DFT results

Crystal & System & Theory & Remark & E$_{seg}$ vs. substitutional solute in bulk Ru (E$_{seg}$ < 0: segregation favored) [eV] \\
\hline
Ar-doped (10$\bar{1}$1)[1$\bar{2}$10] symmetric tilt GB in hcp Ru & substitutional at the most compressed Ru site, one solute per 0.66 nm² & r2SCAN & this method missed its lab check & -0.48 \\